{"formula": "FeRu3Si4", "sg": "#229", "xc": "r²SCAN", "remark": "doubtful: the average over energy may be far from the value at the Fermi level itself, and can even change the other way", "electronic DOS in a window of about ±0.4 eV centered on the Fermi energy [states/eV per atom]": 0.192}
{"formula": "NbNi4Ga", "sg": "#2", "xc": "GGA-PBEsol", "remark": "doubtful: the average over energy may be far from the value at the Fermi level itself, and can even change the other way", "electronic DOS in a window of about ±0.4 eV centered on the Fermi energy [states/eV per atom]": 0.682}